NiTl2OsO6 (space group Fm-3m), neutral O vacancy, 40-atom cell | DFT (PBEsol) (remark: not the ground state; doubtful: the moment doesn't fit the electron count, so bands are partly filled on this k-mesh) | total magnetization of the cell 5.899 μB | highest spin magnetic moment among all atomic sites 1.567 μB
L12 Fe3Ge, Ru dopant on a Ge site, 1 of 8 replaced | r2SCAN+rVV10 (remark: doubtful: the k-mesh, or the interpolation on it, may be too coarse) | total magnetization of the cell 62.32 μB
rhombohedral BaMg2As2O8 (space group #148), W dopant on an As site, 1 of 8 replaced | AM05 | total magnetization of the cell 0.925 μB | highest spin magnetic moment among all atomic sites 0.608 μB
Ag2TlBiCl6 (space group R3), neutral Ag vacancy (site 2 of 2), 30-atom cell | SCAN (remark: doubtful) | total magnetization of the cell 0.375 μB | highest spin magnetic moment among all atomic sites 0.083 μB
monoclinic TeOSe (space group #11), P dopant on a Se site, 1 of 8 replaced | DFT (PBEsol) | total magnetization of the cell 1 μB | highest spin magnetic moment among all atomic sites 0.686 μB
MgAl2O4 (space group I41/amd), Pd substituting for Mg, 1 in 4 | LAK | total magnetization of the cell 2 μB | highest spin magnetic moment among all atomic sites 1.303 μB
tetragonal SrCu2O4 (strontium copper oxide) (space group #88), Ni dopant on a Cu site, 1 of 8 replaced | DFT (PBEsol) | total magnetization of the cell 1 μB | highest spin magnetic moment among all atomic sites 0.599 μB
Cs4HClBr2 (space group P2/m), neutral H vacancy, 32-atom cell | DFT (PBEsol) | total magnetization of the cell 1 μB | highest spin magnetic moment among all atomic sites 0.024 μB
MgZn5O6 (space group P2), neutral Zn vacancy (site 3 of 3), 24-atom cell | mBJ | total magnetization of the cell 2 μB | highest spin magnetic moment among all atomic sites 0.508 μB
monoclinic CaV2O5 (calcium vanadium oxide) (space group #11), Hf dopant on a Ca site, 1 of 4 replaced | DFT (r2SCAN) | total magnetization of the cell 0.000 μB | highest spin magnetic moment among all atomic sites 1.158 μB
tetragonal VMoO5 (vanadium molybdenum oxide) (space group #85), F dopant on an O site (1-fold site), doped with 10% fluorine | optB88-vdW | total magnetization of the cell 3 μB | highest spin magnetic moment among all atomic sites 1.768 μB
TiSn4S5Se5 (space group P3m1), Br substituting for Se (site 3 of 5), 1 in 15 | rVV10 (remark: doubtful) | total magnetization of the cell 0.246 μB | highest spin magnetic moment among all atomic sites 0.040 μB
zincblende MgSe, Cr dopant on a Mg site, doped with 6.25% chromium | DFT (PBEsol) | total magnetization of the cell 4.001 μB | highest spin magnetic moment among all atomic sites 3.497 μB
monoclinic La2ZnPtO6 (lanthanum zinc platinum oxide) (space group #12), Al dopant on a Zn site, 1 of 4 replaced | DFT (PBEsol) (remark: doubtful: the moment doesn't fit the electron count, so bands are partly filled on this k-mesh) | total magnetization of the cell 0.774 μB | highest spin magnetic moment among all atomic sites 0.196 μB
ScAlO3 perovskite (space group #62), Ba dopant on a Sc site, 1 of 8 replaced | r2SCAN+D3(BJ)-ATM | total magnetization of the cell 1 μB | highest spin magnetic moment among all atomic sites 0.235 μB
orthorhombic ScNiNO (space group #47), neutral Sc-site vacancy, supercell of 32 atoms | DFT (r2SCAN) (remark: doubtful) | total magnetization of the cell 0.002 μB | highest spin magnetic moment among all atomic sites 1.515 μB